Compound, Space group, Functional, net magnetic moment per magnetic atom with unconstrained spin directions [Bohr magnetons]
tetragonal Fe₂Cu₂Sr₃O₅Se₂, I4/mmm, r²SCAN, 0.00